[r2SCAN] SiO2 (space group P21/c, #14): lowest zone-centre optic mode frequency (negative when imaginary) = 27.02 cm⁻¹, ε∞ (isotropic average) = 2.200, direction-averaged n(0) = 1.483; vs measured: SiO2 (amorphous): electronic permittivity = 2.13; SiO2 (quartz, P3121): refractive index = 1.55 (average index)
[r2SCAN] Sc4HfTiIr6 (space group C2/m), +1% biaxial strain in the (100) plane: lowest zone-centre optic mode frequency (negative when imaginary) = 54.80 cm⁻¹
[AM05] rhombohedral LaGaO3 (space group R-3c), +3.6% biaxial strain in the (0001) plane: lowest zone-centre optic mode frequency (negative when imaginary) = 63.57 cm⁻¹, ε∞ (isotropic average) = 5.151, direction-averaged n(0) = 2.269, refractive index difference ne − no = -0.085
[r2SCAN] Ag3CdPt6 (space group Pm, #6), biaxial ε∥ = +1.5%, (010) plane: lowest zone-centre optic mode frequency (negative when imaginary) = 31.43 cm⁻¹
[r2SCAN] Al3InAsSb3 (space group Amm2, #38): lowest zone-centre optic mode frequency (negative when imaginary) = 48.01 cm⁻¹, average lattice thermal conductivity at room temperature = 23.28 W/m-K, Tr(κL)/3 at room temperature with zero isotopic mass variance = 23.60 W/m-K
[PBEsol] Ga3V2Nb (space group C2/m, #12): lowest zone-centre optic mode frequency (negative when imaginary) = 145.0 cm⁻¹
[MACE-MPA-0 (machine-learned potential)] NaKSe (space group P4/nmm, #129): lowest zone-centre optic mode frequency (negative when imaginary) = 75.28 cm⁻¹
[PBEsol] CdMg3S3Se (space group Pmm2): lowest zone-centre optic mode frequency (negative when imaginary) = 54.10 cm⁻¹, ε∞ (isotropic average) = 4.728, direction-averaged n(0) = 2.174
[PBEsol] PtPdMg2Sr2Si4 (space group C222, #21), biaxial ε∥ = +0.75%, (100) plane: lowest zone-centre optic mode frequency (negative when imaginary) = 84.26 cm⁻¹
[PBEsol] Ag3SiF7 (space group Cm, #8), +4.5% biaxial strain in (100), no Poisson relaxation: lowest zone-centre optic mode frequency (negative when imaginary) = 28.91 cm⁻¹
[MACE-MPA-0 (machine-learned potential)] GaLa3Sc4O12 (space group P-1, #2): lowest zone-centre optic mode frequency (negative when imaginary) = -95.78 cm⁻¹
[PBEsol] InGa2AlSb2As2 (space group Cm), -3% uniaxial strain along [001], other dimensions held: lowest zone-centre optic mode frequency (negative when imaginary) = 41.16 cm⁻¹
[HSE06] CuCaPN (space group P4/nmm, #129): lowest zone-centre optic mode frequency (negative when imaginary) = 131.7 cm⁻¹
[PBEsol] Li2CaAs2 (space group P-3m1, #164): lowest zone-centre optic mode frequency (negative when imaginary) = 101.2 cm⁻¹
[PBEsol] Tl3TeBr (space group C2/m, #12), biaxial ε∥ = -3%, (100) plane: lowest zone-centre optic mode frequency (negative when imaginary) = 14.76 cm⁻¹
[PBEsol] ZnRh2Sr (space group R-3m, #166): lowest zone-centre optic mode frequency (negative when imaginary) = 49.62 cm⁻¹, phonon-induced electrical resistivity parallel to the basal plane at room temperature = 31.26 μΩ cm, c-axis electron-phonon resistivity at room temperature = 149.1 μΩ cm, electron-phonon coupling constant λ = 0.275, electron mean free path (EMFP) at room temperature = 10.06 nm
[MACE-MPA-0 (machine-learned potential)] SnAg2MgTe4 (space group I-4, #82), uniaxial strain ε = +1.2% along [100]: lowest zone-centre optic mode frequency (negative when imaginary) = 30.91 cm⁻¹
[MACE-MPA-0 (machine-learned potential)] InAgGeSe4 (space group I-4, #82), uniaxial strain ε = +0.5% along [001]: lowest zone-centre optic mode frequency (negative when imaginary) = 45.42 cm⁻¹
[HSE06] ZnCu2CdBa (space group I-4m2, #119): lowest zone-centre optic mode frequency (negative when imaginary) = 76.07 cm⁻¹
[PET-MAD-S 1.6 (machine-learned potential)] InIrLaCa (space group Amm2, #38): lowest zone-centre optic mode frequency (negative when imaginary) = 77.62 cm⁻¹
[SevenNet-l3i5 (machine-learned potential)] MgCuP (space group P63mc): lowest zone-centre optic mode frequency (negative when imaginary) = 104.7 cm⁻¹
[PET-MAD-S 1.6+D3(BJ) (machine-learned potential)] HgB2C8N8 (space group P-3m1, #164), biaxial ε∥ = +1.5%, (0001) plane: lowest zone-centre optic mode frequency (negative when imaginary) = 52.65 cm⁻¹
[r2SCAN] Au2AgZn (space group P4/mmm): lowest zone-centre optic mode frequency (negative when imaginary) = 59.28 cm⁻¹
[r2SCAN] PbSnBa2O6 (space group C2/m, #12), under uniaxial strain of +2% in the [100] direction, other dimensions fixed: lowest zone-centre optic mode frequency (negative when imaginary) = -26.44 cm⁻¹